{"compound": "rutile titanium(IV) oxide", "space_group": "P42/mnm", "system": "F(O) center", "method": "HSE06", "minimum F–Ti interatomic distance in charge state +1 [Å]": 2.12, "off-centre displacement of the F atom at charge +1 [Å]": 0.03, "minimum F–Ti interatomic distance in charge state 0 [Å]": 2.08, "off-centre displacement of the F atom at charge 0 [Å]": 0.04}